1. IrF₂* → IrF* + F* on Ir(100): r²SCAN+rVV10//rev-vdW-DF2 (remark: the same calculation in rev-vdW-DF2 missed its lab check) Ea from the adsorbed reactant 0.10 eV
2. reaction Ru(Me-amd)2(CO)2* → Ru(Me-amd)(CO)2* + Me-amd* on Ru(10-15) precovered with 5.9 CH3 per nm², 1.69 nm² cell, Me-amd: N,N'-dimethylacetamidinate: optB88-vdW//rev-vdW-DF2 (remark: the same calculation in rev-vdW-DF2 missed its lab check on clean surfaces' barriers; the layer rearranges into a higher form than its reference, and a lower one may exist; the search may have missed a lower arrangement of the layer) Ea from the adsorbed reactant 0.13 eV, transition-state energy referenced to the vapor-phase reactant -1.97 eV, change in apparent activation energy relative to the clean surface, both measured from the gas phase 3.50 eV
3. reaction Rh(EtCp)(cod)* → Rh(cod)* + (EtCp)* on Rh(111) precovered with 5.7 NH per nm², 1.57 nm² cell, cod: 1,5-cyclooctadiene: r²SCAN+rVV10//rev-vdW-DF2 (remark: the same calculation in rev-vdW-DF2 missed its lab check on clean surfaces' barriers; the saddle is mainly another motion than the bond's breaking; the slab's lower magnetic state isn't used) Ea from the adsorbed reactant 1.09 eV